Simulation summary

compound	symmetry	system	functional	remark	result
Hf7Mo	P4/mmm	-	DFT (PBEsol)	without LO-TO splitting	maximum zone-center phonon frequency (no LO-TO splitting) 168 cm^-1
Ta5In3	Cmmm	on the lattice of Zr5In3	hybrid DFT (HSE06)	-	density of states within about 0.2 eV of the Fermi energy 0.555 states/eV per atom
Au2BiSe	R-3m	-	rVV10	-	density of states within about 0.2 eV of the Fermi energy 0.431 states/eV per atom; Fermi-surface average of v_F 7.989 10⁵ m/s
ordered Sr0.5Ca0.5MgAg2	Pmm2	+2.4% biaxial strain in the (010) plane, other dimensions held	DFT (r2SCAN)	-	mean distance to the closest neighbouring atom 2.917 angstrom; min. Ca–1NN distance 3.196 angstrom; first-shell Ca bond distance (max.) 3.967 angstrom
TaTi4W5	P4/mmm	-	TM	-	density of states within about 0.2 eV of the Fermi energy 1.474 states/eV per atom
Cr2TaMoC4	Pmm2	Pmm2 order with 67% unlike pairs	PET-OMat-S (machine-learned potential)	-	total energy with respect to the Pmm2 configuration with 44% unlike-atom pairs -18.88 meV per atom
Ba3Mg2Cu2Bi4	P-3m1	-	B1WC	-	calculated lowest direct band-gap energy E_dir 0.627 eV
CoCrRhSe4	Cm	spins up-up-down	DFT (PBEsol)	-	maximum atom-resolved spin moment 2.441 Bohr magnetons; total energy with respect to the solution started from parallel spins 9.311 meV per Cr atom; density of states within about 0.4 eV of the Fermi energy 0.674 states/eV per atom; spin polarisation in the vicinity of the Fermi level 4.62 %